Computed values

We ran r²SCAN on the Σ73 (11 5 0)[001] symmetric tilt grain boundary in bcc W and found that its nearest-neighbour W–W spacing (minimum) is 2.45 angstrom.